First-principles data

B₂NP (No. 160), +1.5% biaxial strain in the (10-10) plane by r2SCAN → E_strain 6.660 meV/atom, avg. in-plane stress (+ = tension) 8.159 GPa
Sc3AlSi2 (Immm), +3.38% shear strain between [100] and [010] by SevenNet-0 (machine-learned potential) (remark: without LO-TO splitting) → highest Γ-point phonon frequency 333 cm-1
KRbLaYTe₄ (No. 10) by PBEsol → softest optical mode frequency at q = 0 (negative if unstable) 44.89 cm-1
LaAg₂Ga₂ (No. 139) by r2SCAN → theoretical density 7.790 g/cc, nearest-neighbor distance averaged over all atoms 2.714 Å, length of lattice vector a 4.489 Å, unit cell dimension c 10.45 Å, average distance from the La site to its 16 nearest neighbors 3.423 Å
ZnTiO₃ (No. 2), -1% biaxial strain in the (001) plane by SevenNet-0 (machine-learned potential) → average volume per atom 14.6 Å³ per atom
AuAgS₄ (No. 13) by PBEsol → average volume per atom 19.6 Å³ per atom
WNbMo3 (R3m) by OFR2 → DOS within ~0.2 eV of EF 0.442 states/eV per atom
Au₃AlGa₂O₆ (No. 12) by PBEsol → calculated band gap Eg 0.16 eV
SrPd₇ (No. 225) by HSE06 → average volume per atom 16.5 Å³ per atom
Cu4HfTe4 (I-42m) by r2SCAN+SOC → average volume per atom 24.7 Å³ per atom
TaNbPt₂Pd₈ (No. 12) by PET-OMat-S (machine-learned potential) → softest optical mode frequency at q = 0 (negative if unstable) 68.29 cm-1
NiSiP₂ (No. 5) by vdW-DF2 → average volume per atom 18.2 Å³ per atom